Computed values

InAl3As4 (P-43m), +0.8% [001] uniaxial strain by GFN1-xTB (tight binding) → mean atomic volume 22.6 Å³ per atom
omega-Nb (P6/mmm), +3% uniaxial strain along [1-100], other dimensions held by HSEsol (remark: without LO-TO splitting) → maximum zone-center phonon frequency (no LO-TO splitting) 195 cm^-1
K2CaZrS4 (P2/m) by r²SCAN → mean atomic volume 24.8 Å³ per atom
nickel monoboride (Pnma) by PET-OMAD-S (machine-learned potential) → elastic Debye temperature θD 651.3 K
HfZrPtSe6 (P3m1), +1% biaxial strain parallel to (0001) by rVV10 → theoretical bandgap energy 0.00 eV
RuIrGa2 (P4/mmm) by MS1 → formation enthalpy -0.45 eV/atom
Hf2ScMn3Ge3 (Amm2) by GGA-PBEsol → B0 114 GPa
ScAsS3 (R3c) by LDA → mean atomic volume 21.2 Å³ per atom
tetragonal platinous sulfide, -1.6% biaxial strain parallel to (110) by optB86b-vdW (remark: without LO-TO splitting) → maximum zone-center phonon frequency (no LO-TO splitting) 473 cm^-1
Ag2PdF3Br (Amm2) by r²SCAN → theoretical bandgap energy 0.82 eV
CaPtSiGe2 (I4mm), -1.2% biaxial strain parallel to (110) by GGA-PBEsol → N(E) within ~0.2 eV of EF 0.316 states/eV per atom, elastic strain energy 2.148 meV atom⁻¹, mean in-plane normal stress in the tension-positive convention -1.567 GPa
MgAg2GeSe4 (I-4) by PET-MAD-S 1.6 (machine-learned potential) (remark: without LO-TO splitting) → maximum zone-center phonon frequency (no LO-TO splitting) 283 cm^-1
In5GaS8 (I-4) by LDA → mean atomic volume 22.1 Å³ per atom
tetragonal germanium oxide by HSE → theoretical minimum direct band gap 3.780 eV [experiment: band gap = 4.68 eV (rutile)]
epsilon-dititanium nitride (P42/mnm) by GGA-PBEsol → ρ0 × λ (∥ c) 7.415 10⁻¹⁶ Ω m²
MgRh2Si (Fm-3m) by N12 → N(E) within ~0.2 eV of EF 0.374 states/eV per atom, ⟨vF⟩ 4.225 10⁵ m/s
Ca2GeO4 (Ama2) by r²SCAN → electron effective mass m* 0.44 m0
SrZn2CdGa (I4mm) by r²SCAN → formation enthalpy -0.30 eV/atom
YZrInAl (P4mm) by HSE (remark: without LO-TO splitting) → maximum zone-center phonon frequency (no LO-TO splitting) 234 cm^-1
Cu2MoBr6 (R-3), under biaxial strain of +2.4% in the (0001) plane, other dimensions fixed by r²SCAN+D3(BJ) (remark: without LO-TO splitting) → maximum zone-center phonon frequency (no LO-TO splitting) 218 cm^-1
CoMoN2 (P63/mmc) by SevenNet-0 (machine-learned potential) → formation enthalpy -0.09 eV/atom
La2InSi (P4/mmm), at the lattice parameters of La2InGa by HSE → N(E) within ~0.2 eV of EF 0.638 states/eV per atom
In3NAs2 (P3m1), -3% [0001] uniaxial strain by r²SCAN → N(E) within ~0.2 eV of EF 0.086 states/eV per atom, elastic strain energy 7.403 meV atom⁻¹, longitudinal stress in uniaxial tension (+) or compression (−) -3.341 GPa
CdBe3S4 (R3m), pressurized to 0.5 GPa by r²SCAN (remark: without LO-TO splitting) → maximum zone-center phonon frequency (no LO-TO splitting) 650 cm^-1